- TiV2 [Fd-3m]: GGA-PBEsol density of states within about 0.4 eV of the Fermi energy 2.152 states/eV per atom
- BiLa$_4$As$_2$ [No. 11]: BEEF-vdW density of states within about 0.4 eV of the Fermi energy 0.869 states/eV per atom
- Al$_2$Cu$_3$Ni$_3$ [No. 156], Sn-for-Al substitution (Sn$_{Al}$) (next to 6 Al and 6 Cu), 12.5% Sn doping: MS-PBEl density of states within about 0.4 eV of the Fermi energy 0.568 states/eV per atom, spin polarisation near the Fermi level -37.45 %, net spin magnetic moment per cell 7.074 μB, maximum spin magnetic moment on a single atom 0.858 μB
- CoFeSi [No. 62], Ga-for-Si substitution (Ga$_{Si}$), 25% Ga doping: HISS density of states within about 0.4 eV of the Fermi energy 0.158 states/eV per atom, spin polarisation near the Fermi level 18.67 %, net spin magnetic moment per cell 17.49 μB, maximum spin magnetic moment on a single atom 3.157 μB
- Sn$_3$CuAuCo [No. 164]: r2SCAN-L density of states within about 0.4 eV of the Fermi energy 0.514 states/eV per atom
- Ni$_3$Pd$_2$ [No. 6]: HISS (remark: doubtful: the cells may be in different spin or electronic states, so their differences needn't come from the stated change) density of states within about 0.4 eV of the Fermi energy 0.276 states/eV per atom, spin polarisation near the Fermi level -24.55 %, maximum spin magnetic moment on a single atom 1.390 μB
- ZnAg$_2$Ca$_3$ [No. 12], Li-for-Ag substitution (Li$_{Ag}$), substitution level 1/8: GGA-PBEsol density of states within about 0.4 eV of the Fermi energy 0.715 states/eV per atom
- In$_5$AgNi$_2$Pd$_2$ [No. 156]: HISS density of states within about 0.4 eV of the Fermi energy 0.302 states/eV per atom